Within r2SCAN+rVV10, Ca3Mn6S2I16 in C2/m (close pair) is found to have a shortest distance between the two S atoms of 3.034 Å.

Ge<sub>5</sub>SSi<sub>6</sub> in Cm, No. 8 (dopants on nearby sites) was studied in r2SCAN, where its shortest distance between the two S atoms equals 3.139 Å.

Within r2SCAN, AlBa<sub>3</sub>O<sub>8</sub>SSb<sub>2</sub> in Cm, No. 8 (middle one of the dopant pairs) is found to have a shortest distance between the two S atoms of 3.768 Å.

Within PBEsol, F<sub>13</sub>Li<sub>3</sub>S<sub>2</sub>Tl<sub>12</sub> in P1, No. 1 (dopants on nearby sites) is found to have a shortest distance between the two S atoms of 2.104 Å.

Within r2SCAN+D3(BJ), ordered In<sub>3</sub>Se<sub>3.5</sub>S<sub>0.5</sub> in C2/m, No. 12 (dopants on nearby sites) is found to have a shortest distance between the two S atoms of 4.006 Å.

BaO<sub>7</sub>Rh<sub>4</sub>S in Cm, No. 8 (dopants on nearby sites) was studied in r2SCAN (remark: doubtful: the cells may differ in a second way, such as a distortion that only some of them made, so their differences needn't come from the stated change), where its shortest distance between the two S atoms equals 3.495 Å.

Ca<sub>4</sub>Ir<sub>4</sub>O<sub>13</sub>S in P1, No. 1 (middle one of the dopant pairs) was studied in r2SCAN, where its shortest distance between the two S atoms equals 2.093 Å.